Calculated properties

According to rev-vdW-DF2, Ir(cyclo-CCHCHCHCH)(CH2CHCHCH2) adsorbed on the Ir(211) surface has a minimum Ir(ads)-Ir(surf) bond distance of 2.58 Å, a smallest bond length between C of the adsorbate and Ir of the surface of 2.13 Å, a maximum Ir-C bond length within the adsorbate of 2.15 Å and a longest intra-adsorbate C-C bond length of 1.51 Å.